Calculated properties

Calculations on Hf3 Y4 (space group #139) ((001)-plane biaxial strain: +3%) with optB88-vdW (remark: doubtful: the average over energy may be far from the value at the Fermi level itself, and can even change the other way) yield an electronic density of states near the Fermi level (within about 0.2 eV) of 1.709 states/eV per atom.

With r2SCAN, we obtain for eta-AuSn4 (space group #68) (+2% [010] uniaxial strain) an electronic density of states near the Fermi level (within about 0.2 eV) of 0.412 states/eV per atom and a uniaxial stress (tension positive) of 1.132 GPa.

Calculations on C3 Hf2 O1 Zr2 (space group #166) (at 5 GPa) with HISS+SOC yield an electronic density of states near the Fermi level (within about 0.2 eV) of 0.221 states/eV per atom.

Calculations on Ag1 Co3 Nb1 Ni1 (space group #160) with LDA yield an electronic density of states near the Fermi level (within about 0.2 eV) of 1.186 states/eV per atom, a spin polarization P close to the Fermi level of -45.46 % and a largest local magnetic moment (spin contribution) of 0.840 μB.

With vdW-DF2, we obtain for Ba1 Ir1 Mg1 Sr1 (space group #160) an electronic density of states near the Fermi level (within about 0.2 eV) of 0.721 states/eV per atom.

Calculations on VAu5Ag2 (space group I4/mmm) with HSE06 yield an electronic density of states near the Fermi level (within about 0.2 eV) of 0.255 states/eV per atom, a spin polarization P close to the Fermi level of 7.33 % and a largest local magnetic moment (spin contribution) of 2.533 μB.

With LDA, we obtain for Mo1 Ta5 (space group #65) (at 12 GPa) an electronic density of states near the Fermi level (within about 0.2 eV) of 1.078 states/eV per atom.

Calculations on MnFeCo3PtNi2 (space group P2/m) (+3.6% biaxial strain in the (001) plane) with HSE06 yield an electronic density of states near the Fermi level (within about 0.2 eV) of 0.235 states/eV per atom, a spin polarization P close to the Fermi level of -25.53 % and a largest local magnetic moment (spin contribution) of 3.967 μB.

Calculations on Au4 Zr1 (space group #87) ((001)-plane biaxial strain: +2%) with r2SCAN+SOC yield an electronic density of states near the Fermi level (within about 0.2 eV) of 0.318 states/eV per atom, an elastic strain energy of 3.559 meV per atom and an average in-plane normal stress (+ tensile, − compressive) of 1.498 GPa.

Calculations on Ir8Pt (space group I4/mmm) with v2-sregTM yield an electronic density of states near the Fermi level (within about 0.2 eV) of 1.004 states/eV per atom.

With PBEsol, we obtain for Co7 In1 (space group #225) (at 7.5 GPa) an electronic density of states near the Fermi level (within about 0.2 eV) of 1.503 states/eV per atom, a spin polarization P close to the Fermi level of -73.45 % and a largest local magnetic moment (spin contribution) of 1.547 μB.

With LDA, we obtain for Ru3Ga (space group Pm-3m) an electronic density of states near the Fermi level (within about 0.2 eV) of 1.409 states/eV per atom and a mean Fermi speed of 2.873 10⁵ m/s.

With r2SCAN+SOC, we obtain for F1 O2 Pd1 (space group #20) ((010) in-plane biaxial strain of +3%, no out-of-plane cell relaxation) an electronic density of states near the Fermi level (within about 0.2 eV) of 0.513 states/eV per atom, an elastic strain energy of 9.994 meV per atom and an average in-plane normal stress (+ tensile, − compressive) of 4.072 GPa.

Calculations on Fe1 In1 La3 (space group #221) with r2SCAN-L yield an electronic density of states near the Fermi level (within about 0.2 eV) of 0.872 states/eV per atom.

With HSE06, we obtain for Cu1 Mg1 S1 Te1 (space group #123) (at 3 GPa) an electronic density of states near the Fermi level (within about 0.2 eV) of 0.283 states/eV per atom and a mean Fermi speed of 6.692 10⁵ m/s.

Calculations on Ta3Pd2 (space group I4/mmm) (+3% biaxial strain in the (100) plane) with LAK yield an electronic density of states near the Fermi level (within about 0.2 eV) of 0.646 states/eV per atom.